Compound	Symmetry	Case	Theory	Remark	Result
tetragonal Li$_2$Cs$_2$SeTe	P4mm, #99	-	DFT (PBEsol)	-	lowest optical phonon at the zone centre (negative if imaginary) 50.61 cm⁻¹; mean lattice thermal conductivity at 300 K 0.987 W/(m K); lattice thermal conductivity across the c axis at 300 K 1.201 W/(m K); lattice thermal conductivity along the c axis at 300 K 0.559 W/(m K); mean lattice thermal conductivity at 300 K with a single isotope of each element 0.992 W/(m K); mean electronic relative permittivity 4.761
InGaTeS2	Cmc21	-	PET-OMAD-S+D3(BJ) (machine-learned potential)	-	bulk modulus 41 GPa
RbZnP	P63/mmc	-	DFT (PBEsol)	-	hole mass (harmonic mean over directions) 0.180 m_e; shear modulus (Hill average) 27.87 GPa; Young's modulus (Hill average) 67.97 GPa; elastic constant C11 112.8 GPa; elastic constant C12 32.02 GPa
orthorhombic IrAgNiCo	Pmm2, #25	-	vdW-DF-cx	-	density of states within about 0.2 eV of the Fermi level 1.426 states/eV per atom; mean Fermi velocity 1.979 10⁵ m/s; spin polarisation near the Fermi level -43.19 %; largest spin moment on one atom 1.625 μB
tetragonal Ga$_3$Ag$_2$Ta	P4mm, #99	-	hybrid DFT (HSE06)	-	volume 17.3 Å³ per atom
tetragonal Al$_3$Ni$_2$Cu	P4/mmm, #123	-	hybrid DFT (HSE06)	-	calculated band gap 0.00 eV
tetragonal Bi$_2$Cu$_2$O$_2$SSe	P4mm, #99	-	r2SCAN+rVV10	-	lattice constant a 3.877 Å; lattice constant c 8.750 Å; density 8.687 g/cm³; mean distance to the nearest neighbour 2.350 Å
SrPt2Al9	P6/mmm	on the lattice of SrCo2Al9	DFT (r2SCAN)	-	density of states within about 0.4 eV of the Fermi level 0.349 states/eV per atom
tetragonal GaZr$_4$Hf	P4/mmm, #123	-	DFT (PBEsol)	-	phonon-limited resistivity at 300 K 51.8 μΩ cm
orthorhombic Nb$_3$B$_4$	Immm, #71	-	MACE-MPA-0 (machine-learned potential)	-	lowest optical phonon at the zone centre (negative if imaginary) 194.8 cm⁻¹
rhombohedral SnLa$_2$Te	R$\bar{3}$m, #166	-	DFT (r2SCAN)	without LO-TO splitting	highest zone-center phonon 134 cm⁻¹
InSiS3	P-31m	-	HSE06+D3	without LO-TO splitting	highest zone-center phonon 604 cm⁻¹
triclinic Be$_2$Br$_3$I	P1, #1	-	rVV10	-	volume 28.4 Å³ per atom
Fe2BiSbO8	Immm	+2.4% uniaxial strain along [100], other dimensions held	DFT-LDA	-	magnetic moment 0.00 μB per atom
orthorhombic AlZnScO$_4$	Imma, #74	same cell size and shape as ScZnGaO$_4$	DFT-LDA	-	calculated band gap 3.18 eV
monoclinic NbGaO$_4$	C2/m, #12	+1.5% (001) biaxial strain, out-of-plane dimension fixed	DD-PBE0	-	calculated smallest direct gap 5.931 eV
monoclinic PbTiSr$_2$O$_6$	C2/m, #12	-	hybrid DFT (HSE06)	-	density 6.657 g/cm³; mean distance to the nearest neighbour 2.083 Å; lattice constant a 9.834 Å; lattice constant b 5.698 Å; lattice constant c 5.741 Å; β of the conventional cell 125.3 °
monoclinic InGeS$_3$	C2/m, #12	(001) biaxial strain, ε = -3%	DFT-LDA	-	energy relative to the unstrained cell 8.985 meV/atom; mean in-plane stress, positive in tension -2.253 GPa
monoclinic Al$_3$Mo$_2$	C2/m, #12	-	MS-PBEl	-	volume 15.2 Å³ per atom
BaZn3Al4	P4/mmm	-	hybrid DFT (HSE06)	-	volume 20.6 Å³ per atom
orthorhombic V$_2$Mg$_3$O$_8$	Cmce, #64	(100) biaxial strain, ε = +1%	DFT (r2SCAN)	without LO-TO splitting	highest zone-center phonon 922 cm⁻¹
triclinic Ni$_3$Pt$_3$Co$_3$WMn$_2$	P$\bar{1}$, #2	-	DFT (r2SCAN)	-	magnetic moment 1.16 μB per atom
tetragonal Mg$_2$RuSc$_2$	I4/mmm, #139	-	hybrid DFT (HSE06)	-	calculated band gap 0.00 eV
monoclinic Ca$_3$Sr$_5$N$_4$Se	Cm, #8	-	DFT (r2SCAN)	-	electron effective mass 1.30 electron masses
CuAlSe2	P42/m	-	DFT-LDA	-	energy relative to the I-42d structure 177.1 meV/atom
tetragonal SnAl$_2$Te	I$\bar{4}$2d, #122	-	DFT (r2SCAN)	-	formation energy -0.16 eV per atom
Mg2Y3Sn	P-3m1	-	PET-OMAD-S (machine-learned potential)	-	elastic constant C44 22.02 GPa; Poisson's ratio (Hill average) 0.287; longitudinal speed of sound in a polycrystal 4.158 km/s; transverse speed of sound in a polycrystal 2.272 km/s; elastic Debye temperature 255.6 K
tetragonal NiRh$_2$Ta	P4/mmm, #123	-	DFT (r2SCAN)	-	volume 13.7 Å³ per atom
tetragonal ZnMgO$_2$	P$\bar{4}$m2, #115	(001) biaxial strain, ε = -1%	DFT (r2SCAN)	-	strain normal to the (001) plane 1.423 %
trigonal InSrCsBr$_6$	P312, #149	same cell size and shape as CsSrInCl$_6$	PBEsol+D3(BJ)	-	calculated band gap 2.90 eV
monoclinic SnCdO$_3$	P2$_1$/m, #11	-0.75% axial strain in the [010] direction	r2SCAN+D3(BJ)	-	lowest optical phonon at the zone centre (negative if imaginary) 55.21 cm⁻¹; mean electronic relative permittivity 3.972; long-wavelength refractive index (mean over directions) 1.993
tetragonal AlCuLaSi$_2$	I4mm, #107	-	DFT (r2SCAN)	-	phonon-limited resistivity at 300 K 19.3 μΩ cm